Calculated properties

[DFT (PBEsol)] half-Heusler TiPdGe, neutral vacancy on the Ti sublattice (VTi), 48 atoms per supercell, pure elements as reference (remark: doubtful): formation enthalpy = 3.91 eV
[rev-vdW-DF2] Ta8Mo [I4/mmm], neutral N interstitial, 27-atom cell, from the pure elements (remark: doubtful: it includes the strain energy of another functional's geometry): formation enthalpy = -2.92 eV
[DFT (r2SCAN)] WAl4 [No. 8]: lattice parameter a = 5.243 Å, unit-cell edge length b = 17.69 Å, c = 5.201 Å
[PBEsol+DMFT] V3Ru2Fe2, (0001)-oriented slab, thickness ≈ 12 Å, indices referred to the ordered cell, Ni substituted for the outermost Fe: max. long-lived d moment (PM state) = 0.629 Bohr magnetons, maximum equal-time d-shell moment = 1.924 Bohr magnetons, effective mass enhancement = 1.423
[PET-OMAD-S (machine-learned potential)] CdHg2Zn2Te5 [No. 119]: softest optical mode frequency at q = 0 (negative if unstable) = 16.90 cm-1
[DFT (r2SCAN)] Sn2Ge8S2Te7Se [No. 6] (remark: doubtful: it includes the strain energy of another functional's geometry): energy of mixing ΔE_mix (reference states: SnGe4SSe4 and SnGe4STe4, both in space group R3m) = 3.802 meV per atom
[rev-vdW-DF2] Y4P3Se [I4/mmm], Bi substituting for Y (next to 5 P and 1 Se), 1 in 16 (remark: doubtful: it includes the strain energy of another functional's geometry): substitutional energy = 4.41 eV
[PET-MAD-S 1.6 (machine-learned potential)] Al2AsSb [Cm], Sn substituting for Sb (site 1 of 3), 1 in 8: substitutional energy = 0.58 eV
[DFT (PBEsol)] TaIr5 [Cmmm], (100) surface, 7.7 Å film: work function = 5.18 eV
[PBEsol+DMFT] TaCo2Ni [No. 123], neutral Ni antisite on the Ta site (NiTa), calculated in a cell of 32 atoms: max. long-lived d moment (PM state) = 0.443 Bohr magnetons, maximum equal-time d-shell moment = 1.474 Bohr magnetons
[DFT-LDA] Pd2Te2SeS, Cl substituting for Se in a sheet, 1 in 4: N(E) within ~0.4 eV of E_F = 0.475 states/eV per atom
[hybrid DFT (HSE06)] WTi7Si5Ge3 [No. 6], neutral vacancy on the Ge sublattice (VGe) (next to 2 Ge, 2 Si, 7 Ti and 1 W), 32 atoms per supercell, pure elements as reference (remark: doubtful: it includes the strain energy of another functional's geometry): formation enthalpy = 2.00 eV
[hybrid DFT (HSE06)] TiV5 [No. 65], (100)-oriented surface, film thickness 10.8 Å: work function = 4.90 eV
[DFT (PBEsol)] MgTi2Ir2, (101)-oriented slab, thickness ≈ 11 Å, indices referred to the ordered cell, Ru substituted for the outermost Ir: computed energy gap = 0.00 eV
[DFT (PBEsol)] ScInCrWO8 [P3m1] (remark: doubtful): hole effective mass m_h* harmonically averaged over directions = 1.682 mₑ
[DFT (PBEsol)] YCu4Al2 [No. 139]: bulk modulus B_0 = 121 GPa
[MGGAC] BaMgCuSe3 [Cmcm], S substituting for Se (4-fold site), 1 in 18: N(E) within ~0.4 eV of E_F = 0.658 states/eV per atom
[r2SCAN+D3(BJ)] Nb2Pt3S2Se8 [No. 12]: mean nearest-neighbour (NN) distance of niobium for a coordination number of 6 = 2.614 Å
[hybrid DFT (HSE06)] corundum-type indium oxide, Cu dopant on an In site (CuIn), 25% Cu-doped: computed maximum gap around the Fermi energy = 2.260 eV, computed energy of the lowest unoccupied state relative to the highest occupied state = 2.260 eV, total spin magnetic moment of the cell = 2 Bohr magnetons, largest atomic spin magnetic moment = 1.096 Bohr magnetons [expt.: undoped In2O3 (corundum type, R-3c): band gap = 3.0 eV (approximate)]
[GAM] NiBi2O6 [No. 136], Cl dopant on an O site (ClO) (next to 1 Ni), on 1 of 24 sublattice sites: N(E) within ~0.4 eV of E_F = 0.295 states/eV per atom, DOS spin polarization near E_F = -60.17 %, total spin magnetic moment of the cell = 7.837 Bohr magnetons, largest atomic spin magnetic moment = 1.492 Bohr magnetons
[DFT (r2SCAN)] monoclinic zirconia [No. 14], (110)-oriented surface, film thickness 7.3 Å: VBM depth below vacuum = 6.28 eV
[DFT (r2SCAN)] MoAlN2 [No. 156], (11-20)-oriented surface, film thickness 7.5 Å: average nearest-neighbour interatomic distance = 1.875 Å, vertical distance between the film's topmost and bottommost nuclei = 6.097 Å, shortest interatomic distance = 1.808 Å
[DFT (r2SCAN)] zinc molybdate (ZnMoO4) [No. 15]: optical absorption threshold at 10 per micron = 3.381 eV, optical reflectance for 589 nm light = 19.76 %, index of refraction at 589 nm = 2.601, extinction coefficient at 589 nm = 0.000, index of refraction at 193 nm = 1.958, extinction coefficient at 193 nm = 0.972
[HISS] CdZn2SSe2 [No. 119], (100)-oriented surface, film thickness 6.0 Å: computed E_g^dir = 2.974 eV
[r2SCAN+rVV10] potassium trifluoroargentate(II) (KAgF3) [No. 62], (100)-oriented surface, film thickness 6.2 Å: N(E) within ~0.2 eV of E_F = 0.202 states/eV per atom
[r2SCAN+D3(BJ)-ATM] ZrNb5Mo10 [No. 141], distant dopant pair: N(E) within ~0.4 eV of E_F = 0.603 states/eV per atom, pairwise interaction energy ΔE_int (positive = repulsive) = 0.071 eV
[LDA+U] Li3VOF5 [No. 1], Sc dopant on a vanadium site (Sc_V), on 1 of 4 sublattice sites: total spin magnetic moment of the cell = 2 Bohr magnetons, largest atomic spin magnetic moment = 0.793 Bohr magnetons
[HSE12s] Cs2KI3 [No. 164], (11-20)-oriented surface, film thickness 10.5 Å: computed energy gap = 4.41 eV
[DFT (r2SCAN)] chalcopyrite silver gallium sulfide, P dopant on an Ag site (PAg), on 1 of 10 sublattice sites: substitutional energy = 2.76 eV
[MACE-MPA-0 (machine-learned potential)] CoNi3 [No. 166], (11-20)-oriented surface, film thickness 3.7 Å: surface energy = 2.44 J/m^2
[DFT (r2SCAN)] MgAgO2 [No. 65]: N(E) within ~0.4 eV of E_F = 0.264 states/eV per atom, Hill-averaged shear modulus G_H = 51.99 GPa, E_VRH = 138.7 GPa, Poisson's ratio (Hill) = 0.334, longitudinal wave velocity of the polycrystalline aggregate = 5.999 km/s, transverse acoustic velocity v_T in polycrystalline form = 2.996 km/s
[hybrid DFT (HSE06)] Ca4IrCu [No. 15], (001)-oriented surface, film thickness 10.6 Å: computed energy gap = 0.00 eV